FeAs2O (Pmc21, no. 26), neutral O_i, supercell of 32 atoms by HSE → calculated width of the largest electronic gap close to E_F 1.397 eV, calculated highest occupied to lowest unoccupied eigenvalue gap 1.397 eV, total spin moment m_s of the cell 0.000 μB, largest local magnetic moment (spin contribution) 3.578 μB
RhAg8 (I4/mmm) by PET-OMat-S (machine-learned potential) → ΔE_f 0.07 eV/atom
GaGe2Bi, (110) film, about 8 Å thick, with Sb for the outermost Bi by r²SCAN → vacuum work function 4.54 eV
AuAl(010) surface (Pnma, no. 62), 7.0 Å slab by r²SCAN → vacuum work function 4.28 eV
Mg3SnSe4 (I-42m, no. 121) by PET-MAD-S 1.6 (machine-learned potential) (remark: without LO-TO splitting) → highest phonon wavenumber at q = 0 (without LO–TO splitting) 287 cm-1
Hf2Pt2InBi (I-42d), neutral Bi-on-Pt antisite, 24-atom cell by r²SCAN → mean radial shift ⟨Δr⟩ of the defect's first neighbours (negative if inward) 0.175 Å, maximum displacement of a host atom from its unrelaxed position 0.383 Å
Ta2Mn3Ge (R-3m, no. 166), neutral V_Ge, supercell of 24 atoms by PBEsol+DMFT → maximum long-time d-shell magnetic moment in the paramagnetic phase 1.408 μB, largest instantaneous d-electron local moment 2.438 μB
Mg3LuSc2N3O3 (C2/m, no. 12) by LDA → hole effective mass (harmonic mean over directions) 0.222 mₑ
Ga3AlAs2Sb2 (Cmm2), neutral Al-on-As antisite, 32-atom cell by LDA (remark: doubtful) → total spin moment m_s of the cell 0.291 μB, largest local magnetic moment (spin contribution) 0.017 μB
MgCd2ZnS4 (R3m), neutral S vacancy (next to 3 Mg and 1 Zn), 32-atom cell by DD-RSH-CAM → calculated width of the largest electronic gap close to E_F 2.545 eV, calculated highest occupied to lowest unoccupied eigenvalue gap 2.545 eV
In2Ga3P4Sb (P1, no. 1), neutral V_In (site 1 of 2), 30 atoms per supercell, pure elements as reference by MACE-MPA-0+D3(BJ) (machine-learned potential) → formation energy 2.73 eV
MnRuFeAl (R3m, no. 160), neutral V_Fe, 32 atoms per supercell, pure elements as reference by GGA-PBEsol → formation energy 2.02 eV